ZrTi2Nb6 (Fmmm) | rev-vdW-DF2 (remark: doubtful: it includes the strain energy of another functional's geometry) | energy of mixing from TiNb2 and ZrNb2 in the I4/mmm structure 14.84 meV/atom